Compound, Symmetry, System, Functional, Result
trigonal Rh2AlGa, P-3m1, "SL with (m, n) = (3, 3)", PET-MAD-S 1.6 (machine-learned potential), Voigt–Reuss–Hill shear modulus 85.94 GPa; Hill Young's modulus EH 222.6 GPa; ν_VRH 0.295; longitudinal wave speed cL in a polycrystal 5.604 km/s; transverse sound velocity vt of the polycrystalline aggregate 3.022 km/s; Debye characteristic temperature from elastic data 423.4 K
cubic Nb6AlSb, F4132, "SL with (m, n) = (2, 2)", SevenNet-0 (machine-learned potential), Voigt–Reuss–Hill shear modulus 62.39 GPa; Hill Young's modulus EH 167.9 GPa; ν_VRH 0.346; longitudinal wave speed cL in a polycrystal 5.741 km/s; transverse sound velocity vt of the polycrystalline aggregate 2.788 km/s; Debye characteristic temperature from elastic data 354.2 K
orthorhombic InAl2PSb2, Imm2, -, PET-OMat-S (machine-learned potential), "Voigt–Reuss–Hill shear modulus 28.40 GPa; Hill Young's modulus EH 72.06 GPa; ν_VRH 0.268; theoretical Vickers hardness (Hv, empirical model) 4.289 GPa; longitudinal wave speed cL in a polycrystal 4.576 km/s; transverse sound velocity vt of the polycrystalline aggregate 2.575 km/s"
orthorhombic TaTiW2, Pmma, "SL with (m, n) = (2, 2)", EAM (force field), Voigt–Reuss–Hill shear modulus 100.7 GPa; Hill Young's modulus EH 263.8 GPa; ν_VRH 0.310; longitudinal wave speed cL in a polycrystal 4.963 km/s; transverse sound velocity vt of the polycrystalline aggregate 2.606 km/s; Debye characteristic temperature from elastic data 339.5 K
monoclinic AgAuZnGeTe4, P2, "SL with (m, n) = (2, 2)", PET-OMat-S (machine-learned potential), Voigt–Reuss–Hill shear modulus 16.07 GPa; Hill Young's modulus EH 42.87 GPa; ν_VRH 0.334; longitudinal wave speed cL in a polycrystal 3.187 km/s; transverse sound velocity vt of the polycrystalline aggregate 1.592 km/s; Debye characteristic temperature from elastic data 168.9 K
CrTi2HfC4, Cm, -, MACE-MPA-0 (machine-learned potential), Voigt–Reuss–Hill shear modulus 178.2 GPa; Hill Young's modulus EH 433.2 GPa; ω_max(Γ) of the simulation cell 702.0 cm⁻¹; ν_VRH 0.216; longitudinal wave speed cL in a polycrystal 8.047 km/s; transverse sound velocity vt of the polycrystalline aggregate 4.845 km/s
monoclinic Nb2V2Pt, P2/c, "SL with (m, n) = (2, 2)", PET-MAD-S 1.6 (machine-learned potential), Voigt–Reuss–Hill shear modulus 53.81 GPa; Hill Young's modulus EH 146.0 GPa; ν_VRH 0.357; longitudinal wave speed cL in a polycrystal 4.851 km/s; transverse sound velocity vt of the polycrystalline aggregate 2.288 km/s; Debye characteristic temperature from elastic data 306.8 K
trigonal VCrN, P-31m, "SL with (m, n) = (2, 2)", PET-OMat-S (machine-learned potential), Voigt–Reuss–Hill shear modulus 122.4 GPa; Hill Young's modulus EH 316.8 GPa; C11 401.1 GPa; C12 168.4 GPa; C13 194.8 GPa; C33 391.5 GPa